Computed values

Mn2O5V (No. 15) by r2SCAN+U → calculated least direct gap 0.98 eV
LuRh4Zn3 (No. 229) by r2SCAN → volume 14.5 Å³/atom
PrAlO3 (R-3c) by HSE06 (remark: 4f levels left out) → calculated least direct gap 5.61 eV
orthorhombic calcium metagermanate perovskite by the RPA on formation and cohesion (on PBEsol's orbitals) → formation energy by the RPA -2.45 eV per atom, cohesive energy by the RPA 4.93 eV per atom [experiment: CaGeO3 (triclinic, P-1): formation enthalpy -1285.3 kJ/mol (298 K)]